First-principles data

We ran DFT (PBEsol) on AgLaSe2 in P2_12_12_1, orthorhombic and found that its calculated min. direct gap is 1.600 eV.
In experiments on unstrained CaTiO3 (orthorhombic perovskite, Pnma), the smallest direct gap is 3.5 eV (Gamma-Gamma, approximate). We ran HSEsol on cubic perovskite calcium titanium trioxide (+2% biaxial strain in the (001) plane) and found that its calculated min. direct gap is 3.718 eV.
We ran GLLB-SC on MgCdTe2 in P-4m2 (+2.4% uniaxial strain along [001]) and found that its calculated min. direct gap is 2.660 eV.
When ordered Na0.5Li0.5NbO3 in R3, rhombohedral (+2% biaxial strain in the (0001) plane) is calculated with PBE0@PBE, the calculated min. direct gap is 5.684 eV.